First-principles data

1. tetragonal GaNiSc$_{2}$ (110) in P4/mmm, No. 123, film thickness 9.1 Å: r2SCAN+rVV10 computed band gap E$_{g}$ 0.0 eV